First-principles data

| formula | symmetry | system | method | remark | result |
|---|---|---|---|---|---|
| BaAl4S7 | Pmn21 | holes | HSE06 + spin-orbit coupling | - | maximum S²σ/τ at room temperature 6.9 ×10¹⁰ W/(m K² s); maximum S²σ/τ at 600 K 10 ×10¹⁰ W/(m K² s); maximum S²σ/τ at 900 K 12 ×10¹⁰ W/(m K² s) |
| SmF3 | Pnma | free holes | r²SCAN + spin-orbit coupling | The holes are so heavy that they may hop rather than move in bands, which the calculation assumes | maximum S²σ/τ at room temperature 15 ×10¹⁰ W/(m K² s); maximum S²σ/τ at 600 K 15 ×10¹⁰ W/(m K² s); maximum S²σ/τ at 900 K 15 ×10¹⁰ W/(m K² s) |
| TlBS2 | R-3m | conduction electrons | r²SCAN + spin-orbit coupling | - | maximum S²σ/τ at room temperature 8.9 ×10¹⁰ W/(m K² s); maximum S²σ/τ at 600 K 13 ×10¹⁰ W/(m K² s); maximum S²σ/τ at 900 K 13 ×10¹⁰ W/(m K² s) |
| Mg2SnF6 | P-31m | free holes | r²SCAN + spin-orbit coupling | - | peak τ-scaled power factor σS²/τ at room temperature under the constraint abs(S) ≥ 100 μV K⁻¹ 11 ×10¹⁰ W/(m K² s) |
| SrAg2SiSe4 | I222 | holes | HSE06 + spin-orbit coupling | - | maximum S²σ/τ at room temperature 2.6 ×10¹⁰ W/(m K² s); maximum S²σ/τ at 600 K 7.1 ×10¹⁰ W/(m K² s); maximum S²σ/τ at 900 K 13 ×10¹⁰ W/(m K² s) |
| BeAl2SiN4 | I-42m | conduction electrons | r²SCAN + spin-orbit coupling | - | maximum S²σ/τ at room temperature 5.7 ×10¹⁰ W/(m K² s); maximum S²σ/τ at 600 K 19 ×10¹⁰ W/(m K² s); maximum S²σ/τ at 900 K 38 ×10¹⁰ W/(m K² s) |
| ordered Hf0.5Zr0.5O2 | P-4m2 | conduction electrons | r²SCAN + spin-orbit coupling | - | peak τ-scaled power factor σS²/τ at room temperature under the constraint abs(S) ≥ 100 μV K⁻¹ 5.6 ×10¹⁰ W/(m K² s) |
| proustite (Ag3AsS3) | - | free holes | HSE06 + spin-orbit coupling | - | maximum S²σ/τ at room temperature 3.3 ×10¹⁰ W/(m K² s); maximum S²σ/τ at 600 K 8.9 ×10¹⁰ W/(m K² s); maximum S²σ/τ at 900 K 16 ×10¹⁰ W/(m K² s) |
| CuCd2InS4 | I-42m | free holes | r²SCAN + spin-orbit coupling | The undoped crystal's own electrons and holes change the coefficient by 10 μV/K or more up to 10¹⁸ per cm³ at 600 K and up to 10¹⁹ at 900 K, and the second set's often at heavier doping and lower temperature too. Those values, of which some even have their sign reversed, hang on the gap, and on giving electrons and holes the same relaxation time. r2SCAN usually makes a gap too narrow. HSE06 gives these bands a gap of 1.47 eV | maximum S²σ/τ at room temperature 16 ×10¹⁰ W/(m K² s); maximum S²σ/τ at 600 K 38 ×10¹⁰ W/(m K² s); maximum S²σ/τ at 900 K 48 ×10¹⁰ W/(m K² s) |
| Rb2(OH)Br | P21/m | electrons | HSE06 + spin-orbit coupling | - | maximum S²σ/τ at room temperature 2.6 ×10¹⁰ W/(m K² s); maximum S²σ/τ at 600 K 7.3 ×10¹⁰ W/(m K² s); maximum S²σ/τ at 900 K 13 ×10¹⁰ W/(m K² s) |
| CaTiO3 | Imma | holes | r²SCAN + spin-orbit coupling | - | maximum S²σ/τ at room temperature 13 ×10¹⁰ W/(m K² s); maximum S²σ/τ at 600 K 40 ×10¹⁰ W/(m K² s); maximum S²σ/τ at 900 K 62 ×10¹⁰ W/(m K² s) |
| PrBr3 | P63/m | conduction electrons | r²SCAN + spin-orbit coupling | - | maximum S²σ/τ at room temperature 7.5 ×10¹⁰ W/(m K² s); maximum S²σ/τ at 600 K 20 ×10¹⁰ W/(m K² s); maximum S²σ/τ at 900 K 31 ×10¹⁰ W/(m K² s) |
| rock-salt NaH | - | conduction electrons | r²SCAN + spin-orbit coupling | - | maximum S²σ/τ at room temperature 17 ×10¹⁰ W/(m K² s); maximum S²σ/τ at 600 K 46 ×10¹⁰ W/(m K² s); maximum S²σ/τ at 900 K 84 ×10¹⁰ W/(m K² s) |
| Y4Ti3O12 | P-1 | free holes | HSE06 + spin-orbit coupling | - | maximum S²σ/τ at room temperature 5.7 ×10¹⁰ W/(m K² s); maximum S²σ/τ at 600 K 7.7 ×10¹⁰ W/(m K² s); maximum S²σ/τ at 900 K 7.7 ×10¹⁰ W/(m K² s) |
| KGaH2 | Cmcm | conduction electrons | HSE06 + spin-orbit coupling | - | maximum S²σ/τ at room temperature 5.0 ×10¹⁰ W/(m K² s); maximum S²σ/τ at 600 K 16 ×10¹⁰ W/(m K² s); maximum S²σ/τ at 900 K 33 ×10¹⁰ W/(m K² s) |
| BaSrGaGeN | P21/m | conduction electrons | r²SCAN + spin-orbit coupling | The undoped crystal's own electrons and holes change the coefficient by 10 μV/K or more up to 10¹⁹ per cm³ at 300 K, up to 10²⁰ at 600 K and up to 10²⁰ at 900 K, and the second set's often at heavier doping and lower temperature too. Those values, of which some even have their sign reversed, hang on the gap, and on giving electrons and holes the same relaxation time. r2SCAN usually makes a gap too narrow. HSE06 gives these bands a gap of 0.37 eV | maximum S²σ/τ at room temperature 7.7 ×10¹⁰ W/(m K² s); maximum S²σ/τ at 600 K 19 ×10¹⁰ W/(m K² s); maximum S²σ/τ at 900 K 28 ×10¹⁰ W/(m K² s) |